* Co2TlSe2(101) surface in I4/mmm, thickness t = 3.6 Å: r2SCAN meta-GGA density of states within about 0.2 eV of the Fermi level 0.244 states/eV per atom
* ordered CdSe0.5Te0.5(100) surface in P4/nmm, thickness t = 4.2 Å: r2SCAN meta-GGA mean distance to the nearest neighbour 2.687 Å, distance between the film's outermost nuclei 2.814 Å, shortest distance between two atoms 2.603 Å
* BS2 in P21/c, C on the B site (C_B) (site 2 of 2), on 1 of 8 sublattice sites: DSH computed widest gap near the Fermi level 2.635 eV, computed gap between filled and empty levels 2.635 eV, net spin moment of the cell 1 μB, largest spin moment on one atom 0.243 μB
* HfV2MoO6 in R3: r2SCAN meta-GGA largest spin moment on one atom 2.000 μB
* Ba2Pt3, (110) surface slab, ~7 Å thick, outermost Pt replaced by Ni: rev-vdW-DF2 density of states within about 0.2 eV of the Fermi level 0.562 states/eV per atom
* InAlTeS2 in Cm: GW (G0W0 from PBE) computed band gap 1.42 eV
* SnNb2O6 in C2/c, (001) surface, 8.3 Å film: HSE06 hybrid DFT computed smallest direct gap 3.520 eV
* ordered Ge0.25Si0.75(001) surface in Pmmn, slab thickness 16.4 Å, H-passivated: HSE12 computed band gap 1.76 eV
* SrGeSe3 in C2/m, neutral antisite Ge on the Sr sublattice (Ge_Sr), 30-site supercell: HSE06 hybrid DFT computed widest gap near the Fermi level 1.899 eV, computed gap between filled and empty levels 1.899 eV
* PtCu3 in I4/mmm: mBEEF density of states within about 0.4 eV of the Fermi level 0.364 states/eV per atom
* CrB-type NbB(100) surface, thickness t = 4.9 Å: r²SCAN+D3(BJ)-ATM density of states within about 0.2 eV of the Fermi level 0.643 states/eV per atom
* KTl in P63/mmc, (11-20) surface, 10.7 Å film: r2SCAN meta-GGA work function 2.46 eV
* YCu4(001) surface in I4/mmm, thickness t = 4.4 Å: PET-OMAD-S (machine-learned potential) surface energy 1.18 J/m2
* TiAl3N4 in I4/mmm, (100) surface, 4.1 Å film: HSE03 (remark: doubtful: it includes the strain energy of another functional's geometry) surface energy 1.46 J/m2
* BaMg4Ge3 in P4/mmm, neutral Ge-site vacancy (V_Ge) (8-fold site), 32-site supercell: HSE06 hybrid DFT density of states within about 0.4 eV of the Fermi level 0.190 states/eV per atom
* Ta3Ru4Al(11-20) surface in R-3m, thickness t = 6.6 Å: HSE06 hybrid DFT (remark: doubtful: it includes the strain energy of another functional's geometry) surface energy 2.50 J/m2
* Sc4Rh2Ga in R-3m, Zn substituting for Ga, 1 in 4: HSE06 hybrid DFT substitution energy 0.72 eV
* Pd5Sn(100) surface in C2/m, thickness t = 12.4 Å: HSE06 hybrid DFT (remark: doubtful: it includes the strain energy of another functional's geometry) surface energy 1.42 J/m2
* IrAsTe in Pca21: HSE06 hybrid DFT volume 19.6 Å³/atom
* Sb2SeTe2, isolated sheet: DFT-LDA electron affinity 4.86 eV
* ScInSi2O7 in Imma: vdW-DF mean electron mass 0.49 m_e
* BaAu2Sn in P63/mmc, Pb on the Sn site (Pb_Sn), on 1 of 8 sublattice sites: BEEF-vdW density of states within about 0.4 eV of the Fermi level 0.502 states/eV per atom
* Mg9LaSc2 in C2/m, neutral Sc-site vacancy (V_Sc), 36 atoms per supercell, pure elements as reference: r²SCAN+SOC (remark: doubtful: it includes the strain energy of another functional's geometry) defect formation energy 1.83 eV
* Ti3CrTe8 in R-3m: PBEsol+DMFT largest lasting moment of a d shell in the paramagnet 3.374 μB, largest instantaneous moment of a d shell 3.598 μB